| formula | system | method | remark | ΔE$_{mix}$ vs. isostructural 2D ZrSnTe$_{4}$ and 2D ZrSnS$_{4}$ [meV atom⁻¹] |
|---|---|---|---|---|
| ZrSnTeS$_{3}$ | free-standing 2D crystal | MS-B86bl | doubtful: it includes the strain energy of another functional's geometry | 8.439 |